Simulation summary

TlPtAsO6 (P312) | PBEsol (remark: without LO-TO splitting) | highest zone-center phonon 662 cm-1
RhNi4 (I4/mmm) | PBEsol+DMFT | largest lasting moment of a d shell in the paramagnet 0.345 μB | largest instantaneous moment of a d shell 1.272 μB | mass enhancement of the quasiparticles 2.101
Ba5Ag2Sn (Fmmm), Pd substituting for Ag, 1 in 8 | HSE12s | density of states within about 0.4 eV of the Fermi level 0.790 states/eV per atom
FrAuSe (Cmcm) | PET-MAD-S 1.6 (machine-learned potential) (remark: doubtful: it relaxed to a cell whose proportions differ from the given one's by over 8%) | bulk modulus 12 GPa
Ag8In(1 0 0) surface (I4/mmm), 8.7-Å-thick slab | r²SCAN+D3(BJ)-ATM | density of states within about 0.2 eV of the Fermi level 0.306 states/eV per atom
Ba2CaWO6 (C2/m), (010) surface, 5.9 Å film | r2SCAN | electron affinity 1.95 eV
V2Ti2O7 (C2/m), aluminum atom occupying a titanium lattice site (Al_Ti), 1 of 6 replaced | HSE06 | computed widest gap near the Fermi level 1.465 eV | computed gap between filled and empty levels 0.233 eV | net spin moment of the cell 11 μB | largest spin moment on one atom 1.636 μB
Ba2SnTe3 (C2/c) | WC (remark: doubtful) | hole mass (harmonic mean over directions) 1.306 m_e
Ba2FeSe (P21/m) | SOGGA | density of states within about 0.4 eV of the Fermi level 0.934 states/eV per atom | spin polarisation near the Fermi level -57.46 % | largest spin moment on one atom 2.644 μB
Co8Al3Si5 (P1) | r2SCAN | mean distance from Al to its 13 nearest neighbours 2.570 Å
MgHf3Pd12 (P4/mmm), neutral magnesium antisite on the hafnium site (Mg_Hf) (site 2 of 2), 32-site supercell, all Δμ = 0 relative to the elemental phases | MACE-MPA-0 (machine-learned potential) | formation energy 1.47 eV
Pd2In3(11-20) surface (P-3m1), 4.5-Å-thick slab | SCAN+rVV10 | work function 4.53 eV
Ta3Ir (Pm-3n) | HSE06 (remark: doubtful: it includes the strain energy of another functional's geometry) | formation energy -0.62 eV/atom
Hf5Se7Te3 (Cm), neutral Te interstitial, 30-atom cell | r²SCAN+D3(BJ) | largest shift of a host atom 1.406 Å
TaNi7 (P-6m2), copper atom occupying a nickel lattice site (Cu_Ni) (site 1 of 3), 1 of 21 replaced | OFR2 | density of states within about 0.4 eV of the Fermi level 1.303 states/eV per atom
LaYPdCu(1 1 0) surface (F-43m), 7.5-Å-thick slab | HSE06 (remark: doubtful: it includes the strain energy of another functional's geometry) | surface energy 0.91 J/m2
Pt5Al (C2/m) | r2SCAN | volume 15.0 Å³/atom
BaNiGa2 (Cmcm) | r2SCAN | formation energy -0.47 eV/atom
CaMgCu2P2(11-20) surface (P-3m1), 3.9-Å-thick slab | PBEsol | computed band gap 0.26 eV
InSn5Ge6Si4 (P1), middle pair | PBEsol | computed gap between filled and empty levels 0.000 eV
Sc5CuZn4 (P4/mmm), neutral Sc vacancy (site 3 of 3), 40-atom cell | r2SCAN | mean outward shift of the defect site's first shell of neighbours -0.075 Å | largest shift of a host atom 0.816 Å
YSc4AlN6 (Cm), neutral vacancy on the nitrogen sublattice (V_N) (next to 2 Al and 4 Sc), 24-site supercell, all Δμ = 0 relative to the elemental phases | optB86b-vdW (remark: doubtful: it includes the strain energy of another functional's geometry) | formation energy 3.58 eV
Co2Pt2Ni3(11-20) surface (R-3m), 5.2-Å-thick slab | r2SCAN | work function 4.67 eV
Cd5ZnS5Te (P3m1), thallium atom occupying a cadmium lattice site (Tl_Cd) (site 3 of 5), 1 of 20 replaced | BEEF-vdW (remark: doubtful: the moment doesn't fit the electron count, so bands are partly filled on this k-mesh) | net spin moment of the cell 0.555 μB | largest spin moment on one atom 0.118 μB